Calculated properties

[HSE06-D3(BJ)//r2SCAN+rVV10] Si(001)-(2×1):H, neutral Ga atom on Si's site, periodic cell with a 2.36 nm² cross section (remark: r2SCAN+rVV10 missed its lab check; a state is metallic, and so sensitive to the k-mesh; its electronic state is in doubt): segregation energy from the ninth atomic layer to the top atomic layer, with that site's H gone to the gas as ½ H2 (negative if favourable) = -0.44 eV